Calculated properties

Crystal	Space group	Case	Functional	Remark	Electron affinity [eV]
chalcopyrite MgSiP2	I-42d	(110) surface, 8.1 Å film	LDA	-	4.5
Li2NbBiO6	R-3	(11-20) surface, 10.4 Å film	PBE	-	6.1
(010) InGa<sub>2</sub>P<sub>3</sub> surface	Imm2	t<sub>film</sub> = 11.8 Å	PBEsol	-	4.5
(010) ordered Sn<sub>0.5</sub>Si<sub>0.5</sub>O<sub>2</sub> surface	Cmmm	t<sub>film</sub> = 12.9 Å	PBE	-	5.8
ScSbSeTe<sub>2</sub>	Cm	sheet, 2-layer	LDA	doubtful	4.9
(11-20) Si<sub>2</sub>CGe surface	R3m	t<sub>film</sub> = 3.4 Å	PBE+D3(BJ)	-	4.2
(11-20) ordered ZnSe<sub>0.5</sub>Te<sub>0.5</sub> surface	P3m1	t<sub>film</sub> = 6.2 Å	LDA	-	3.6
GaN	-	(110) film, about 8 Å thick, with B for the outermost Ga	PBE	-	5.0
(001) ordered Ge<sub>0.5</sub>Si<sub>0.5</sub>O<sub>2</sub> surface	P2<sub>1</sub>/c	t<sub>film</sub> = 7.1 Å	HSE06@PBE	-	3.7
ordered GaTe<sub>0.5</sub>Se<sub>0.5</sub>	R3m	sheet, 1 layer thick	revPBE+D3(BJ)	doubtful	3.6
(11-20) SnP surface	P-3m1	t<sub>film</sub> = 6.2 Å	BLYP	-	3.9
ordered Cd<sub>0.5</sub>Zn<sub>0.5</sub>PS<sub>3</sub>	C2	sheet, 2-layer	LDA	-	4.4